Simulation summary

PBEsol+DMFT at 600 K with a fixed double counting, paramagnetic run on orthorhombic lutetium cobalt germanide (LuCoGe) (Pnma) finished: charge gap of the paramagnetic DMFT solution = 0.0 eV, DMFT mass enhancement 1/Z = 1.32, DMFT Sommerfeld coefficient Cel/T per formula unit = 5.3 mJ/(mol K²), largest unscreened (instantaneous) local moment along one axis within DMFT = 1.44 Bohr magnetons, max. long-lived local moment mz (DMFT, PM phase) = 0.20 Bohr magnetons
DFT (r2SCAN) run on cryolite-type Na₃ScCl₆ finished: net magnetic moment μ = 0.00 μ_B/atom
DFT (r2SCAN) run on monoclinic Cu₂Al₆O₅(BO₃)₄ (Cm) finished: net magnetic moment μ = 0.00 μ_B/atom
r2SCAN+DMFT at 600 K with U = 3 eV and a fixed double counting, paramagnetic run on orthorhombic calcium palladium germanide (Ca₂Pd₂Ge) (Fdd2), u: 3.0, double counting: fixed, bands: r2scan, kelvin: 600 finished: charge gap of the paramagnetic DMFT solution = 0.0 eV, DMFT mass enhancement 1/Z = 1.00, DMFT Sommerfeld coefficient Cel/T per formula unit = 1.0 mJ/(mol K²), max. long-lived local moment mz (DMFT, PM phase) = 0.01 Bohr magnetons, largest unscreened (instantaneous) local moment along one axis within DMFT = 0.56 Bohr magnetons
hybrid DFT (HSE06) run on cubic K₂TeCl₆ (Fm3̄m) finished: theoretical smallest direct gap = 3.42 eV
DFT (r2SCAN) run on K2BaMnV2O8 (P-3m1), (01-12) surface finished: E_surf = 0.62 J m-2
DFT (r2SCAN) run on tetragonal scandium iridium boride (ScIr₂B₂) (I4/mmm), (001) surface plane finished: vacuum work function = 2.06 eV
r2SCAN+DMFT at 600 K with a fixed double counting, paramagnetic run on stannite-type Cu₂MnGeTe₄ finished: charge gap of the paramagnetic DMFT solution = 0.0 eV, largest unscreened (instantaneous) local moment along one axis within DMFT = 4.51 Bohr magnetons, max. long-lived local moment mz (DMFT, PM phase) = 4.46 Bohr magnetons
DFT (r2SCAN) run on rhombohedral LuSc(BO₃)₂ (R3̄), (101̄4) surface plane finished: E_vac − E_VBM = 6.77 eV
DFT (r2SCAN) run on monoclinic potassium aluminum oxide (K₃AlO₃) (C2/m) finished: theoretical band gap = 3.65 eV
DFT (r2SCAN) run on usovite (Ba₂CaMgAl₂F₁₄) finished: incompressibility = 73 GPa
DFT (r2SCAN) run on β-Ti3Au (Pm-3n), no spin finished: elastic shear modulus = 77.1 GPa, Young's modulus E = 197 GPa